Computed values

| Crystal | Space group | Case | Method | Density of states within about 0.2 eV of the Fermi level [states/eV per atom] | Mean Fermi velocity [10⁵ m/s] | Spin polarisation near the Fermi level [%] | Largest spin moment on one atom [μB] | Energy relative to the unstrained cell [meV/atom] | Mean in-plane stress, positive in tension [GPa] |
|---|---|---|---|---|---|---|---|---|---|
| TiFe2Al | P4/mmm | -1.5% biaxial strain in the (100) plane | GGA-PBEsol | 1.108 | 1.996 | -46.47 | 0.340 | 6.232 | -5.713 |